Simulation summary

ZnIn2Se4 (Fd-3m); MACE-MPA-0 (machine-learned potential); relative energy vs. the Aem2 polymorph 47.69 meV atom⁻¹